compound & system & functional & remark & result \\
\hline
Al-N bond breaking by H$_{2}$PO$_{4}$⁻(aq) in AlN modeled as an Al(OH)$_{2}$(H$_{2}$O)-NHAl(OH)$_{2}$(H$_{2}$O) cluster & 3 further explicit waters, etchant at 1 mol/L, a path on which the metal first binds the new group & ωB97M-V/C-PCM//B3LYP-D4 & this method missed its lab check; includes the metal's uptake of water; the metal may hold too few waters; forms with a further bridge, which can be much lower, were left out & free energy of the pre-reaction complex with respect to the isolated reactants at 25 °C -23.7 kJ mol⁻¹; free energy of the Al–O bond-forming transition state TS1 relative to the isolated reactants at 25 °C -0.2 kJ mol⁻¹; ΔG of the intermediate vs. separated reactants (bond intact, new ligand other than H2O on the metal, 25 °C) -51.8 kJ mol⁻¹; Gibbs free energy of TS2 (Al–N bond cleavage) relative to the separated reactants at 25 °C -18.7 kJ mol⁻¹; Gibbs energy ΔG of the post-reactive complex relative to the reactants at infinite separation (25 °C) -85.3 kJ mol⁻¹ \\
the aqueous cleavage of the Zr-O bond of Zr(OH)3-OZr(OH)3 (a cluster model of ZrO2) by H2O2 (keeping its O-O bond) & 3 further explicit waters, etchant at 1 mol/L, a path on which the metal first binds the new group & ωB97M-V/SMD//B3LYP-D4 & this method missed its lab check; includes the metal's uptake of water; the metal may hold too few waters; forms with a further bridge, which can be much lower, were left out & free energy of the pre-reaction complex with respect to the isolated reactants at 25 °C -41.4 kJ mol⁻¹; free energy of the Zr–O bond-forming transition state TS1 relative to the isolated reactants at 25 °C -31.4 kJ mol⁻¹; ΔG for forming the first intermediate, with the bond unbroken and a new non-water ligand on the metal, from the separate reactants at 25 °C -54.2 kJ mol⁻¹; ΔG of TS2 vs. separated reactants (H transfer, 25 °C) -52.7 kJ mol⁻¹; Gibbs free energy of the second intermediate (bond intact, new non-water ligand on the metal) relative to the separated reactants at 25 °C -75.1 kJ mol⁻¹; Gibbs free energy at 25 °C of the 3rd activated complex (Zr-O bond making plus 3 hydrogen transfers) minus that of the isolated reactants -44.5 kJ mol⁻¹ \\
neutral aqueous hydrolysis of the Si-O bond in the HSQ model cluster SiH(OSiH$_{3}$)$_{2}$-OSiH$_{3}$ & 3 further explicit waters, in pure water, associative path & PBE0-D3(BJ)/SMD//B3LYP-D4 & this method missed its lab check & free energy of the pre-reaction complex with respect to the isolated reactants at 25 °C 27.7 kJ mol⁻¹; free energy of the Si–O bond-forming transition state TS1 relative to the isolated reactants at 25 °C 62.1 kJ mol⁻¹; relative free energy ΔG of the adduct IM1 at 25 °C (separated reactants taken as zero) 60.0 kJ mol⁻¹; Gibbs free energy of the second intermediate (adduct) relative to the separated reactants at 25 °C 80.3 kJ mol⁻¹; Gibbs energy ΔG of the post-reactive complex relative to the reactants at infinite separation (25 °C) 27.8 kJ mol⁻¹ \\
cleavage of the Si–H bond in the SiGe cluster model SiH(GeH$_{3}$)F-H by aqueous F⁻ & 3 further explicit waters, etchant at 1 mol/L, associative path & ωB97M-V/C-PCM//B3LYP-D4 & this method missed its lab check & free energy of the pre-reaction complex with respect to the isolated reactants at 25 °C 48.2 kJ mol⁻¹; free energy of the adduct intermediate relative to the isolated reactants at 25 °C -4.9 kJ mol⁻¹; Gibbs energy of the second transition state relative to the separated reactants (Si-O forms, Si-H breaks and 2 H transfers, 25 °C) 92.6 kJ/mol; Gibbs energy ΔG of the post-reactive complex relative to the reactants at infinite separation (25 °C) -94.6 kJ mol⁻¹ \\